Computed values

HSE06 predicts that monoclinic (P21/c) Hf0.5Zr0.5O2 with Ca on 9.38% of the cation sites and compensating vacancies on 4.69% of the O sites (stress-free, one quasi-random Zr15Hf14Ca3O61 cell) (remark: not checked against measurements) has an average ion-clamped dielectric constant ε<sub>∞</sub> of 4.21.
LDA gives monoclinic (P21/c) ZrO<sub>2</sub> where La and Ga occupy 6.25% and 6.25% of the cation sites and compensating vacancies occupy 3.12% of the O sites (stress-free, one quasi-random Zr28La2Ga2O62 cell) (remark: not checked against measurements) an average ion-clamped dielectric constant ε<sub>∞</sub> of 5.19.
r2SCAN+rVV10 gives polar orthorhombic (Pca21) Hf0.5Zr0.5O2 with Se on 3.12% of the anion sites (stress-free, one quasi-random Hf16Zr16O62Se2 cell) (remark: not checked against measurements) an average ion-clamped dielectric constant ε<sub>∞</sub> of 5.21.
HSE06 gives the P21/c monoclinic phase of ZrO<sub>2</sub> with Sc dopants at 6.25% of cation sites and charge-neutralizing O vacancies at 1.56% of sites (stress-free, one quasi-random Zr30Sc2O63 cell) (remark: not checked against measurements) an average ion-clamped dielectric constant ε<sub>∞</sub> of 4.46.
HSE06 predicts that monoclinic (P21/c) HfO<sub>2</sub> where Y and Ti occupy 12.5% and 6.25% of the cation sites and compensating vacancies occupy 3.12% of the O sites (stress-free, one quasi-random Hf26Y4Ti2O62 cell) (remark: not checked against measurements) has an average ion-clamped dielectric constant ε<sub>∞</sub> of 4.20.
LDA predicts that t-phase (P42/nmc) HfO<sub>2</sub> with Y and Sc dopants on 6.25% and 6.25% of the cation sites and compensating vacancies on 3.12% of the O sublattice (stress-free, one quasi-random Hf28Y2Sc2O62 cell) (remark: not checked against measurements; the tetragonal cell is distorted, and is tetragonal only on average) has an average ion-clamped dielectric constant ε<sub>∞</sub> of 5.07.
PBEsol predicts that Hf<sub>0.5</sub>Zr<sub>0.5</sub>O<sub>2</sub> in the tetragonal P42/nmc structure with Y replacing 12.5% of the cations, charge-balanced by vacancies on 3.12% of the O sites (clamped to the polar phase's (111) plane at -2% biaxial strain, in its own lowest orientation, one quasi-random Hf14Zr14Y4O62 cell) (remark: not checked against measurements) has an average ion-clamped dielectric constant ε<sub>∞</sub> of 5.21.
r2SCAN+rVV10 predicts that (Lu, Nb) co-doped monoclinic HfO<sub>2</sub> (P21/c) with 6.25% Lu and 6.25% Nb on the cation sites (stress-free, one quasi-random Hf28Lu2Nb2O64 cell) (remark: not checked against measurements) has an average ion-clamped dielectric constant ε<sub>∞</sub> of 4.68.